{"compound": "Y₂O₂Te (yttrium oxytelluride)", "space_group": "I4/mmm", "system": "temperature: 300, grain: 20, mass of: O, mass: 32.0", "method": "Boltzmann equation in PET-MAD, on a structure that the potential relaxed and DFT didn't, with O's mass set to 32", "wave-like tunneling fraction of κL at 300 K from the Boltzmann transport equation with a machine learning potential and one element's atomic mass altered [%]": 1.14, "4ph share of the total scattering rate of heat-carrying phonons at 300 K (phonon BTE with an ML potential, mass substitution on one element) [%]": 12.2, "phonon mean free path at 50% cumulative lattice thermal conductivity at 300 K (BTE, machine-learning potential, one element's mass changed) [nm]": 15.6, "phonon BTE thermal conductivity in the a direction at 300 K from an ML potential with a modified mass for one atomic species [W/(m K)]": 14.89, "κph,b (300 K, BTE with an ML potential, modified mass for one atomic species) [W/(m K)]": 14.89, "lattice thermal conductivity along the c axis at 300 K (BTE, machine-learning potential) with the atomic mass of one element changed [W/(m K)]": 4.93}
{"compound": "Sr₃Sc₂Ge₃O₁₂", "space_group": "Ia-3d", "system": "temperature: 300, mass of: Sr, mass: 40.1", "method": "Boltzmann equation in PET-MAD, on a structure that the potential relaxed and DFT didn't, with Sr's mass set to 40.1", "wave-like tunneling fraction of κL at 300 K from the Boltzmann transport equation with a machine learning potential and one element's atomic mass altered [%]": 13.63, "4ph share of the total scattering rate of heat-carrying phonons at 300 K (phonon BTE with an ML potential, mass substitution on one element) [%]": 3.2, "phonon mean free path at 50% cumulative lattice thermal conductivity at 300 K (BTE, machine-learning potential, one element's mass changed) [nm]": 76.2, "phonon BTE thermal conductivity in the a direction at 300 K from an ML potential with a modified mass for one atomic species [W/(m K)]": 7.80, "κph,b (300 K, BTE with an ML potential, modified mass for one atomic species) [W/(m K)]": 7.80, "lattice thermal conductivity along the c axis at 300 K (BTE, machine-learning potential) with the atomic mass of one element changed [W/(m K)]": 7.80}
{"compound": "LaAl2AcO6", "space_group": "Fm-3m", "system": "temperature: 300, mass of: Ac, mass: 144.2", "method": "Boltzmann equation in PET-MAD, on a structure that the potential relaxed and DFT didn't, with Ac's mass set to 144.2", "wave-like tunneling fraction of κL at 300 K from the Boltzmann transport equation with a machine learning potential and one element's atomic mass altered [%]": 5.38, "4ph share of the total scattering rate of heat-carrying phonons at 300 K (phonon BTE with an ML potential, mass substitution on one element) [%]": 8.5, "phonon mean free path at 50% cumulative lattice thermal conductivity at 300 K (BTE, machine-learning potential, one element's mass changed) [nm]": 7.8, "phonon BTE thermal conductivity in the a direction at 300 K from an ML potential with a modified mass for one atomic species [W/(m K)]": 10.50, "κph,b (300 K, BTE with an ML potential, modified mass for one atomic species) [W/(m K)]": 10.50, "lattice thermal conductivity along the c axis at 300 K (BTE, machine-learning potential) with the atomic mass of one element changed [W/(m K)]": 10.50}
{"compound": "KAl₃SnP₄", "space_group": "P3m1", "system": "temperature: 300, mass of: K, mass: 85.5", "method": "Boltzmann equation in PET-MAD, on a structure that the potential relaxed and DFT didn't, with K's mass set to 85.5", "wave-like tunneling fraction of κL at 300 K from the Boltzmann transport equation with a machine learning potential and one element's atomic mass altered [%]": 1.05, "4ph share of the total scattering rate of heat-carrying phonons at 300 K (phonon BTE with an ML potential, mass substitution on one element) [%]": 10.0, "phonon mean free path at 50% cumulative lattice thermal conductivity at 300 K (BTE, machine-learning potential, one element's mass changed) [nm]": 22.2, "phonon BTE thermal conductivity in the a direction at 300 K from an ML potential with a modified mass for one atomic species [W/(m K)]": 11.73, "κph,b (300 K, BTE with an ML potential, modified mass for one atomic species) [W/(m K)]": 11.73, "lattice thermal conductivity along the c axis at 300 K (BTE, machine-learning potential) with the atomic mass of one element changed [W/(m K)]": 2.25}
{"compound": "NiPdO₂", "space_group": "Pmmm", "system": "temperature: 300, mass of: O, mass: 32.0", "method": "Boltzmann equation in PET-MAD, on a structure that the potential relaxed and DFT didn't, with O's mass set to 32", "wave-like tunneling fraction of κL at 300 K from the Boltzmann transport equation with a machine learning potential and one element's atomic mass altered [%]": 0.12, "4ph share of the total scattering rate of heat-carrying phonons at 300 K (phonon BTE with an ML potential, mass substitution on one element) [%]": 4.6, "phonon mean free path at 50% cumulative lattice thermal conductivity at 300 K (BTE, machine-learning potential, one element's mass changed) [nm]": 112.1, "phonon BTE thermal conductivity in the a direction at 300 K from an ML potential with a modified mass for one atomic species [W/(m K)]": 90.52, "κph,b (300 K, BTE with an ML potential, modified mass for one atomic species) [W/(m K)]": 67.95, "lattice thermal conductivity along the c axis at 300 K (BTE, machine-learning potential) with the atomic mass of one element changed [W/(m K)]": 66.62}
{"compound": "InAlO3", "space_group": "P63/mmc", "system": "temperature: 300, grain: 20, mass of: In, mass: 69.7", "method": "Boltzmann equation in PET-MAD, on a structure that the potential relaxed and DFT didn't, with In's mass set to 69.7", "wave-like tunneling fraction of κL at 300 K from the Boltzmann transport equation with a machine learning potential and one element's atomic mass altered [%]": 1.10, "4ph share of the total scattering rate of heat-carrying phonons at 300 K (phonon BTE with an ML potential, mass substitution on one element) [%]": 2.4, "phonon mean free path at 50% cumulative lattice thermal conductivity at 300 K (BTE, machine-learning potential, one element's mass changed) [nm]": 83.0, "phonon BTE thermal conductivity in the a direction at 300 K from an ML potential with a modified mass for one atomic species [W/(m K)]": 36.22, "κph,b (300 K, BTE with an ML potential, modified mass for one atomic species) [W/(m K)]": 36.22, "lattice thermal conductivity along the c axis at 300 K (BTE, machine-learning potential) with the atomic mass of one element changed [W/(m K)]": 26.55}
{"compound": "CuAu-ordered copper aluminum disulfide", "system": "temperature: 300, mass of: Cu, mass: 27.0", "method": "Boltzmann equation in PET-MAD, on a structure that the potential relaxed and DFT didn't, with Cu's mass set to 27", "wave-like tunneling fraction of κL at 300 K from the Boltzmann transport equation with a machine learning potential and one element's atomic mass altered [%]": 0.86, "4ph share of the total scattering rate of heat-carrying phonons at 300 K (phonon BTE with an ML potential, mass substitution on one element) [%]": 15.1, "phonon mean free path at 50% cumulative lattice thermal conductivity at 300 K (BTE, machine-learning potential, one element's mass changed) [nm]": 148.5, "phonon BTE thermal conductivity in the a direction at 300 K from an ML potential with a modified mass for one atomic species [W/(m K)]": 13.95, "κph,b (300 K, BTE with an ML potential, modified mass for one atomic species) [W/(m K)]": 13.95, "lattice thermal conductivity along the c axis at 300 K (BTE, machine-learning potential) with the atomic mass of one element changed [W/(m K)]": 9.90}
{"compound": "KNaGa2BiSb7", "space_group": "Pmn21", "system": "temperature: 300, mass of: Bi, mass: 121.8", "method": "Boltzmann equation in PET-MAD, on a structure that the potential relaxed and DFT didn't, with Bi's mass set to 121.8", "wave-like tunneling fraction of κL at 300 K from the Boltzmann transport equation with a machine learning potential and one element's atomic mass altered [%]": 18.69, "4ph share of the total scattering rate of heat-carrying phonons at 300 K (phonon BTE with an ML potential, mass substitution on one element) [%]": 18.6, "phonon mean free path at 50% cumulative lattice thermal conductivity at 300 K (BTE, machine-learning potential, one element's mass changed) [nm]": 7.2, "phonon BTE thermal conductivity in the a direction at 300 K from an ML potential with a modified mass for one atomic species [W/(m K)]": 1.12, "κph,b (300 K, BTE with an ML potential, modified mass for one atomic species) [W/(m K)]": 0.28, "lattice thermal conductivity along the c axis at 300 K (BTE, machine-learning potential) with the atomic mass of one element changed [W/(m K)]": 0.30}
{"compound": "MgZn2O3", "space_group": "I-4m2", "system": "temperature: 300, mass of: Mg, mass: 180.9", "method": "Boltzmann equation in PET-MAD, on a structure that the potential relaxed and DFT didn't, with Mg's mass set to 180.9", "wave-like tunneling fraction of κL at 300 K from the Boltzmann transport equation with a machine learning potential and one element's atomic mass altered [%]": 0.75, "4ph share of the total scattering rate of heat-carrying phonons at 300 K (phonon BTE with an ML potential, mass substitution on one element) [%]": 6.5, "phonon mean free path at 50% cumulative lattice thermal conductivity at 300 K (BTE, machine-learning potential, one element's mass changed) [nm]": 82.7, "phonon BTE thermal conductivity in the a direction at 300 K from an ML potential with a modified mass for one atomic species [W/(m K)]": 32.28, "κph,b (300 K, BTE with an ML potential, modified mass for one atomic species) [W/(m K)]": 32.28, "lattice thermal conductivity along the c axis at 300 K (BTE, machine-learning potential) with the atomic mass of one element changed [W/(m K)]": 20.62}
{"compound": "Mg₄W₃Mo₃O₁₆", "space_group": "P3m1", "system": "temperature: 300, mass of: Mg, mass: 65.4", "method": "Boltzmann equation in PET-MAD, on a structure that the potential relaxed and DFT didn't, with Mg's mass set to 65.4", "wave-like tunneling fraction of κL at 300 K from the Boltzmann transport equation with a machine learning potential and one element's atomic mass altered [%]": 1.73, "4ph share of the total scattering rate of heat-carrying phonons at 300 K (phonon BTE with an ML potential, mass substitution on one element) [%]": 2.6, "phonon mean free path at 50% cumulative lattice thermal conductivity at 300 K (BTE, machine-learning potential, one element's mass changed) [nm]": 68.8, "phonon BTE thermal conductivity in the a direction at 300 K from an ML potential with a modified mass for one atomic species [W/(m K)]": 15.50, "κph,b (300 K, BTE with an ML potential, modified mass for one atomic species) [W/(m K)]": 15.50, "lattice thermal conductivity along the c axis at 300 K (BTE, machine-learning potential) with the atomic mass of one element changed [W/(m K)]": 6.57}
{"compound": "BeGaB", "space_group": "F-43m", "system": "temperature: 300, mass of: Be, mass: 2.0", "method": "Boltzmann equation in PET-MAD, on a structure that the potential relaxed and DFT didn't, with Be's mass set to 2", "wave-like tunneling fraction of κL at 300 K from the Boltzmann transport equation with a machine learning potential and one element's atomic mass altered [%]": 0.64, "4ph share of the total scattering rate of heat-carrying phonons at 300 K (phonon BTE with an ML potential, mass substitution on one element) [%]": 7.2, "phonon mean free path at 50% cumulative lattice thermal conductivity at 300 K (BTE, machine-learning potential, one element's mass changed) [nm]": 120.8, "phonon BTE thermal conductivity in the a direction at 300 K from an ML potential with a modified mass for one atomic species [W/(m K)]": 38.78, "κph,b (300 K, BTE with an ML potential, modified mass for one atomic species) [W/(m K)]": 38.78, "lattice thermal conductivity along the c axis at 300 K (BTE, machine-learning potential) with the atomic mass of one element changed [W/(m K)]": 38.78}
{"compound": "K₂NaLiSi₄", "space_group": "P2₁/c", "system": "temperature: 300, mass of: Na, mass: 39.1", "method": "Boltzmann equation in PET-MAD, on a structure that the potential relaxed and DFT didn't, with Na's mass set to 39.1", "wave-like tunneling fraction of κL at 300 K from the Boltzmann transport equation with a machine learning potential and one element's atomic mass altered [%]": 30.00, "4ph share of the total scattering rate of heat-carrying phonons at 300 K (phonon BTE with an ML potential, mass substitution on one element) [%]": 10.0, "phonon mean free path at 50% cumulative lattice thermal conductivity at 300 K (BTE, machine-learning potential, one element's mass changed) [nm]": 9.8, "phonon BTE thermal conductivity in the a direction at 300 K from an ML potential with a modified mass for one atomic species [W/(m K)]": 0.63, "κph,b (300 K, BTE with an ML potential, modified mass for one atomic species) [W/(m K)]": 0.75, "lattice thermal conductivity along the c axis at 300 K (BTE, machine-learning potential) with the atomic mass of one element changed [W/(m K)]": 0.79}
{"compound": "LiHfIrSi", "space_group": "F-43m", "system": "temperature: 300, mass of: Li, mass: 1.0", "method": "Boltzmann equation in PET-MAD, on a structure that the potential relaxed and DFT didn't, with Li's mass set to 1", "wave-like tunneling fraction of κL at 300 K from the Boltzmann transport equation with a machine learning potential and one element's atomic mass altered [%]": 2.58, "4ph share of the total scattering rate of heat-carrying phonons at 300 K (phonon BTE with an ML potential, mass substitution on one element) [%]": 4.7, "phonon mean free path at 50% cumulative lattice thermal conductivity at 300 K (BTE, machine-learning potential, one element's mass changed) [nm]": 29.8, "phonon BTE thermal conductivity in the a direction at 300 K from an ML potential with a modified mass for one atomic species [W/(m K)]": 5.28, "κph,b (300 K, BTE with an ML potential, modified mass for one atomic species) [W/(m K)]": 5.28, "lattice thermal conductivity along the c axis at 300 K (BTE, machine-learning potential) with the atomic mass of one element changed [W/(m K)]": 5.28}
{"compound": "Ca2AlSbO6", "space_group": "R3", "system": "temperature: 300, mass of: Al, mass: 121.8", "method": "Boltzmann equation in PET-MAD, on a structure that the potential relaxed and DFT didn't, with Al's mass set to 121.8", "wave-like tunneling fraction of κL at 300 K from the Boltzmann transport equation with a machine learning potential and one element's atomic mass altered [%]": 4.35, "4ph share of the total scattering rate of heat-carrying phonons at 300 K (phonon BTE with an ML potential, mass substitution on one element) [%]": 2.8, "phonon mean free path at 50% cumulative lattice thermal conductivity at 300 K (BTE, machine-learning potential, one element's mass changed) [nm]": 54.1, "phonon BTE thermal conductivity in the a direction at 300 K from an ML potential with a modified mass for one atomic species [W/(m K)]": 8.66, "κph,b (300 K, BTE with an ML potential, modified mass for one atomic species) [W/(m K)]": 8.66, "lattice thermal conductivity along the c axis at 300 K (BTE, machine-learning potential) with the atomic mass of one element changed [W/(m K)]": 6.35}
{"compound": "Ga3AlN4", "space_group": "Pmn21", "system": "temperature: 300, mass of: Al, mass: 69.7", "method": "Boltzmann equation in PET-MAD, on a structure that the potential relaxed and DFT didn't, with Al's mass set to 69.7", "wave-like tunneling fraction of κL at 300 K from the Boltzmann transport equation with a machine learning potential and one element's atomic mass altered [%]": 0.15, "4ph share of the total scattering rate of heat-carrying phonons at 300 K (phonon BTE with an ML potential, mass substitution on one element) [%]": 5.6, "phonon mean free path at 50% cumulative lattice thermal conductivity at 300 K (BTE, machine-learning potential, one element's mass changed) [nm]": 343.7, "phonon BTE thermal conductivity in the a direction at 300 K from an ML potential with a modified mass for one atomic species [W/(m K)]": 182.28, "κph,b (300 K, BTE with an ML potential, modified mass for one atomic species) [W/(m K)]": 188.57, "lattice thermal conductivity along the c axis at 300 K (BTE, machine-learning potential) with the atomic mass of one element changed [W/(m K)]": 191.67}
{"compound": "Na₂TaNbO₄", "space_group": "P-6m2", "system": "temperature: 300, mass of: Ta, mass: 92.9", "method": "Boltzmann equation in PET-MAD, on a structure that the potential relaxed and DFT didn't, with Ta's mass set to 92.9", "wave-like tunneling fraction of κL at 300 K from the Boltzmann transport equation with a machine learning potential and one element's atomic mass altered [%]": 0.46, "4ph share of the total scattering rate of heat-carrying phonons at 300 K (phonon BTE with an ML potential, mass substitution on one element) [%]": 7.0, "phonon mean free path at 50% cumulative lattice thermal conductivity at 300 K (BTE, machine-learning potential, one element's mass changed) [nm]": 48.0, "phonon BTE thermal conductivity in the a direction at 300 K from an ML potential with a modified mass for one atomic species [W/(m K)]": 40.73, "κph,b (300 K, BTE with an ML potential, modified mass for one atomic species) [W/(m K)]": 40.73, "lattice thermal conductivity along the c axis at 300 K (BTE, machine-learning potential) with the atomic mass of one element changed [W/(m K)]": 9.90}
{"compound": "CdGa2SnP4", "space_group": "I-4", "system": "temperature: 300, mass of: Sn, mass: 28.1", "method": "Boltzmann equation in PET-MAD, on a structure that the potential relaxed and DFT didn't, with Sn's mass set to 28.1", "wave-like tunneling fraction of κL at 300 K from the Boltzmann transport equation with a machine learning potential and one element's atomic mass altered [%]": 0.37, "4ph share of the total scattering rate of heat-carrying phonons at 300 K (phonon BTE with an ML potential, mass substitution on one element) [%]": 12.8, "phonon mean free path at 50% cumulative lattice thermal conductivity at 300 K (BTE, machine-learning potential, one element's mass changed) [nm]": 379.9, "phonon BTE thermal conductivity in the a direction at 300 K from an ML potential with a modified mass for one atomic species [W/(m K)]": 18.75, "κph,b (300 K, BTE with an ML potential, modified mass for one atomic species) [W/(m K)]": 18.75, "lattice thermal conductivity along the c axis at 300 K (BTE, machine-learning potential) with the atomic mass of one element changed [W/(m K)]": 15.86}
{"compound": "ordered Mg₀.₅Zn₀.₅Se", "space_group": "I-42d", "system": "temperature: 300, mass of: Zn, mass: 24.3", "method": "Boltzmann equation in PET-MAD, on a structure that the potential relaxed and DFT didn't, with Zn's mass set to 24.3", "wave-like tunneling fraction of κL at 300 K from the Boltzmann transport equation with a machine learning potential and one element's atomic mass altered [%]": 1.29, "4ph share of the total scattering rate of heat-carrying phonons at 300 K (phonon BTE with an ML potential, mass substitution on one element) [%]": 13.8, "phonon mean free path at 50% cumulative lattice thermal conductivity at 300 K (BTE, machine-learning potential, one element's mass changed) [nm]": 148.4, "phonon BTE thermal conductivity in the a direction at 300 K from an ML potential with a modified mass for one atomic species [W/(m K)]": 22.44, "κph,b (300 K, BTE with an ML potential, modified mass for one atomic species) [W/(m K)]": 22.44, "lattice thermal conductivity along the c axis at 300 K (BTE, machine-learning potential) with the atomic mass of one element changed [W/(m K)]": 21.52}
{"compound": "NaLuFeH6", "space_group": "F-43m", "system": "temperature: 300, mass of: Na, mass: 6.9", "method": "Boltzmann equation in PET-MAD, on a structure that the potential relaxed and DFT didn't, with Na's mass set to 6.9", "wave-like tunneling fraction of κL at 300 K from the Boltzmann transport equation with a machine learning potential and one element's atomic mass altered [%]": 1.00, "4ph share of the total scattering rate of heat-carrying phonons at 300 K (phonon BTE with an ML potential, mass substitution on one element) [%]": 6.0, "phonon mean free path at 50% cumulative lattice thermal conductivity at 300 K (BTE, machine-learning potential, one element's mass changed) [nm]": 104.2, "phonon BTE thermal conductivity in the a direction at 300 K from an ML potential with a modified mass for one atomic species [W/(m K)]": 14.16, "κph,b (300 K, BTE with an ML potential, modified mass for one atomic species) [W/(m K)]": 14.16, "lattice thermal conductivity along the c axis at 300 K (BTE, machine-learning potential) with the atomic mass of one element changed [W/(m K)]": 14.16}
{"compound": "Ca₂SF₂", "space_group": "P-3m1", "system": "temperature: 300, mass of: S, mass: 128.0", "method": "Boltzmann equation in PET-MAD, on a structure that the potential relaxed and DFT didn't, with S's mass set to 128", "wave-like tunneling fraction of κL at 300 K from the Boltzmann transport equation with a machine learning potential and one element's atomic mass altered [%]": 11.62, "4ph share of the total scattering rate of heat-carrying phonons at 300 K (phonon BTE with an ML potential, mass substitution on one element) [%]": 4.9, "phonon mean free path at 50% cumulative lattice thermal conductivity at 300 K (BTE, machine-learning potential, one element's mass changed) [nm]": 17.4, "phonon BTE thermal conductivity in the a direction at 300 K from an ML potential with a modified mass for one atomic species [W/(m K)]": 3.82, "κph,b (300 K, BTE with an ML potential, modified mass for one atomic species) [W/(m K)]": 3.82, "lattice thermal conductivity along the c axis at 300 K (BTE, machine-learning potential) with the atomic mass of one element changed [W/(m K)]": 2.77}
{"compound": "LaYZn₂P₂O₂", "space_group": "R3m", "system": "temperature: 300, mass of: Y, mass: 138.9", "method": "Boltzmann equation in PET-MAD, on a structure that the potential relaxed and DFT didn't, with Y's mass set to 138.9", "wave-like tunneling fraction of κL at 300 K from the Boltzmann transport equation with a machine learning potential and one element's atomic mass altered [%]": 2.55, "4ph share of the total scattering rate of heat-carrying phonons at 300 K (phonon BTE with an ML potential, mass substitution on one element) [%]": 7.1, "phonon mean free path at 50% cumulative lattice thermal conductivity at 300 K (BTE, machine-learning potential, one element's mass changed) [nm]": 37.7, "phonon BTE thermal conductivity in the a direction at 300 K from an ML potential with a modified mass for one atomic species [W/(m K)]": 7.27, "κph,b (300 K, BTE with an ML potential, modified mass for one atomic species) [W/(m K)]": 7.27, "lattice thermal conductivity along the c axis at 300 K (BTE, machine-learning potential) with the atomic mass of one element changed [W/(m K)]": 3.31}
{"compound": "Gd₃ScO₆", "space_group": "Ia-3", "system": "temperature: 300, mass of: Sc, mass: 157.2", "method": "Boltzmann equation in PET-OMat, on a structure that the potential relaxed and DFT didn't, with Sc's mass set to 157.2", "wave-like tunneling fraction of κL at 300 K from the Boltzmann transport equation with a machine learning potential and one element's atomic mass altered [%]": 14.44, "4ph share of the total scattering rate of heat-carrying phonons at 300 K (phonon BTE with an ML potential, mass substitution on one element) [%]": 4.4, "phonon mean free path at 50% cumulative lattice thermal conductivity at 300 K (BTE, machine-learning potential, one element's mass changed) [nm]": 64.4, "phonon BTE thermal conductivity in the a direction at 300 K from an ML potential with a modified mass for one atomic species [W/(m K)]": 4.98, "κph,b (300 K, BTE with an ML potential, modified mass for one atomic species) [W/(m K)]": 4.98, "lattice thermal conductivity along the c axis at 300 K (BTE, machine-learning potential) with the atomic mass of one element changed [W/(m K)]": 4.98}
{"compound": "MgTiSb₂O₈", "space_group": "Cmm2", "system": "temperature: 300, grain: 20, mass of: Ti, mass: 121.8", "method": "Boltzmann equation in PET-MAD, on a structure that the potential relaxed and DFT didn't, with Ti's mass set to 121.8", "wave-like tunneling fraction of κL at 300 K from the Boltzmann transport equation with a machine learning potential and one element's atomic mass altered [%]": 1.59, "4ph share of the total scattering rate of heat-carrying phonons at 300 K (phonon BTE with an ML potential, mass substitution on one element) [%]": 3.5, "phonon mean free path at 50% cumulative lattice thermal conductivity at 300 K (BTE, machine-learning potential, one element's mass changed) [nm]": 64.2, "phonon BTE thermal conductivity in the a direction at 300 K from an ML potential with a modified mass for one atomic species [W/(m K)]": 13.71, "κph,b (300 K, BTE with an ML potential, modified mass for one atomic species) [W/(m K)]": 18.74, "lattice thermal conductivity along the c axis at 300 K (BTE, machine-learning potential) with the atomic mass of one element changed [W/(m K)]": 19.86}
{"compound": "NaDyF₄", "space_group": "Pnma", "system": "temperature: 300, mass of: Na, mass: 39.1", "method": "Boltzmann equation in PET-OMat, on a structure that the potential relaxed and DFT didn't, with Na's mass set to 39.1", "wave-like tunneling fraction of κL at 300 K from the Boltzmann transport equation with a machine learning potential and one element's atomic mass altered [%]": 34.00, "4ph share of the total scattering rate of heat-carrying phonons at 300 K (phonon BTE with an ML potential, mass substitution on one element) [%]": 19.0, "phonon mean free path at 50% cumulative lattice thermal conductivity at 300 K (BTE, machine-learning potential, one element's mass changed) [nm]": 3.7, "phonon BTE thermal conductivity in the a direction at 300 K from an ML potential with a modified mass for one atomic species [W/(m K)]": 1.37, "κph,b (300 K, BTE with an ML potential, modified mass for one atomic species) [W/(m K)]": 2.07, "lattice thermal conductivity along the c axis at 300 K (BTE, machine-learning potential) with the atomic mass of one element changed [W/(m K)]": 1.05}
{"compound": "Na₄Cu₂O₃", "space_group": "Cmcm", "system": "temperature: 300, mass of: Na, mass: 39.1", "method": "Boltzmann equation in PET-MAD, on a structure that the potential relaxed and DFT didn't, with Na's mass set to 39.1", "wave-like tunneling fraction of κL at 300 K from the Boltzmann transport equation with a machine learning potential and one element's atomic mass altered [%]": 11.32, "4ph share of the total scattering rate of heat-carrying phonons at 300 K (phonon BTE with an ML potential, mass substitution on one element) [%]": 9.2, "phonon mean free path at 50% cumulative lattice thermal conductivity at 300 K (BTE, machine-learning potential, one element's mass changed) [nm]": 19.3, "phonon BTE thermal conductivity in the a direction at 300 K from an ML potential with a modified mass for one atomic species [W/(m K)]": 3.49, "κph,b (300 K, BTE with an ML potential, modified mass for one atomic species) [W/(m K)]": 3.91, "lattice thermal conductivity along the c axis at 300 K (BTE, machine-learning potential) with the atomic mass of one element changed [W/(m K)]": 3.03}
{"compound": "NiPtTeO₆", "space_group": "P312", "system": "temperature: 300, mass of: Ni, mass: 24.3", "method": "Boltzmann equation in PET-OMat, on a structure that the potential relaxed and DFT didn't, with Ni's mass set to 24.3", "wave-like tunneling fraction of κL at 300 K from the Boltzmann transport equation with a machine learning potential and one element's atomic mass altered [%]": 1.64, "4ph share of the total scattering rate of heat-carrying phonons at 300 K (phonon BTE with an ML potential, mass substitution on one element) [%]": 4.4, "phonon mean free path at 50% cumulative lattice thermal conductivity at 300 K (BTE, machine-learning potential, one element's mass changed) [nm]": 40.3, "phonon BTE thermal conductivity in the a direction at 300 K from an ML potential with a modified mass for one atomic species [W/(m K)]": 16.86, "κph,b (300 K, BTE with an ML potential, modified mass for one atomic species) [W/(m K)]": 16.86, "lattice thermal conductivity along the c axis at 300 K (BTE, machine-learning potential) with the atomic mass of one element changed [W/(m K)]": 6.09}
{"compound": "LiPtAsO5", "space_group": "P-1", "system": "temperature: 300, mass of: Pt, mass: 72.6", "method": "Boltzmann equation in PET-MAD, on a structure that the potential relaxed and DFT didn't, with Pt's mass set to 72.6", "wave-like tunneling fraction of κL at 300 K from the Boltzmann transport equation with a machine learning potential and one element's atomic mass altered [%]": 1.36, "4ph share of the total scattering rate of heat-carrying phonons at 300 K (phonon BTE with an ML potential, mass substitution on one element) [%]": 3.5, "phonon mean free path at 50% cumulative lattice thermal conductivity at 300 K (BTE, machine-learning potential, one element's mass changed) [nm]": 81.5, "phonon BTE thermal conductivity in the a direction at 300 K from an ML potential with a modified mass for one atomic species [W/(m K)]": 38.13, "κph,b (300 K, BTE with an ML potential, modified mass for one atomic species) [W/(m K)]": 33.55, "lattice thermal conductivity along the c axis at 300 K (BTE, machine-learning potential) with the atomic mass of one element changed [W/(m K)]": 19.01}